Calculations on SrCaO2 in R-3m with DFT (PBE) yield an average electron effective mass of 0.55 m_e.
With GLLB-SC, we obtain for HgP2 in P43212, no. 96 an average electron effective mass of 0.21 m_e.
With DFT (r2SCAN), we obtain for HfPtS2Se2 in P2/m (remark: doubtful) an average electron effective mass of 0.45 m_e.
With DFT (PBEsol), we obtain for HgCd2S2Se in Imm2, no. 44 (remark: doubtful: the gap is so narrow that the bands may be inverted) an average electron effective mass of 0.03 m_e.
Calculations on Cd6Te5Se in P31m (+0.8% biaxial strain in the (0001) plane) with PBE+D3 yield an average electron effective mass of 0.05 m_e.
Calculations on Cu3NbSe3S in R3m, no. 160 (ε_biax = +2% in the (11-20) plane) with DFT (PBE) yield an average electron effective mass of 1.13 m_e.
Calculations on Ca4PSbO in I4mm, no. 107 with DFT (LDA) yield an average electron effective mass of 0.23 m_e.
Calculations on Ge3SiO8 in Cmmm, no. 65 with DFT (PBE) yield an average electron effective mass of 0.26 m_e.
Calculations on BaBPF10 in P-62m (+1% biaxial strain in the (0001) plane) with DFT (PBE) yield an average electron effective mass of 0.71 m_e.
With r²SCAN+rVV10, we obtain for Cs2PtC2 in P-3m1, no. 164 an average electron effective mass of 0.32 m_e.
In the lab, unstrained SiC (α, P63mc) shows an electron mass of 0.6 m_e (averaged effective mass). With DFT (PBE), we obtain for 10H-SiC in P3m1 (+1% uniaxial strain along [1-100]) an average electron effective mass of 0.49 m_e.
Calculations on Ba2ScTaO6 in P4/mmm with DFT (LDA) (remark: doubtful) yield an average electron effective mass of 0.40 m_e.